First-principles data

DFT-r2SCAN predicts that Hf₄WZn₃ in P4/mmm has a colour CIELAB (L*) of 76, a colour CIELAB (a*) of 0.00, a colour CIELAB (b*) of 2 and a colour CIELAB (C*) of 2.
DFT-r2SCAN predicts that Sc₂NbRu₅Si₂ in P4/mbm has a colour CIELAB (L*) of 78, a colour CIELAB (a*) of -2, a colour CIELAB (b*) of 1 and a colour CIELAB (C*) of 2.
DFT-r2SCAN predicts that Sc₃AuO in I4/mcm has a colour CIELAB (L*) of 72, a colour CIELAB (a*) of 4, a colour CIELAB (b*) of 2 and a colour CIELAB (C*) of 4.
DFT-r2SCAN gives Ti₄RhPt₃ in Pm a colour CIELAB (L*) of 77, a colour CIELAB (a*) of 2, a colour CIELAB (b*) of -2 and a colour CIELAB (C*) of 3.
DFT-r2SCAN gives ScSnO2 in R-3m a colour CIELAB (L*) of 86, a colour CIELAB (a*) of -3, a colour CIELAB (b*) of 9 and a colour CIELAB (C*) of 9.
DFT-r2SCAN gives Sr₂Rh₄Sn₃Sb in P4̄m2 a colour CIELAB (L*) of 78, a colour CIELAB (a*) of 3, a colour CIELAB (b*) of 9 and a colour CIELAB (C*) of 10.
DFT-r2SCAN gives Mg5Rh6P in Immm a colour CIELAB (L*) of 78, a colour CIELAB (a*) of 0.00, a colour CIELAB (b*) of 4 and a colour CIELAB (C*) of 4.
DFT-r2SCAN predicts that Sc₄Mg₅Hf in P4/mmm has a colour CIELAB (L*) of 81, a colour CIELAB (a*) of -2, a colour CIELAB (b*) of -1 and a colour CIELAB (C*) of 3.
DFT-r2SCAN gives TiPd₅Sb in P4/mmm a colour CIELAB (L*) of 84, a colour CIELAB (a*) of 0.00, a colour CIELAB (b*) of 4 and a colour CIELAB (C*) of 4.
r²SCAN+rVV10 predicts that CaLa₂As₃ in P3̄m1 has a colour CIELAB (L*) of 55, a colour CIELAB (a*) of 6, a colour CIELAB (b*) of -6 and a colour CIELAB (C*) of 8.
DFT-r2SCAN gives YU₃P₄ in Cmmm a colour CIELAB (L*) of 64, a colour CIELAB (a*) of 1, a colour CIELAB (b*) of -1 and a colour CIELAB (C*) of 1.
DFT-r2SCAN gives Ca₂Ir₅Ga₄ in Fmmm a colour CIELAB (L*) of 78, a colour CIELAB (a*) of 3, a colour CIELAB (b*) of 5 and a colour CIELAB (C*) of 6.
DFT-r2SCAN predicts that In₁₂GeBi₃ in P4/mmm has a colour CIELAB (L*) of 92, a colour CIELAB (a*) of 0.00, a colour CIELAB (b*) of -1 and a colour CIELAB (C*) of 1.
DFT-r2SCAN predicts that white tin (Sn) has a colour CIELAB (L*) of 94, a colour CIELAB (a*) of -1, a colour CIELAB (b*) of -1 and a colour CIELAB (C*) of 1.
DFT-r2SCAN predicts that LaNi₄Zn in Cmmm has a colour CIELAB (L*) of 82, a colour CIELAB (a*) of 0.00, a colour CIELAB (b*) of 5 and a colour CIELAB (C*) of 5.
DFT-r2SCAN gives Y₄MgGa₁₂ in Im3̄m a colour CIELAB (L*) of 86, a colour CIELAB (a*) of 0.00, a colour CIELAB (b*) of 1 and a colour CIELAB (C*) of 1.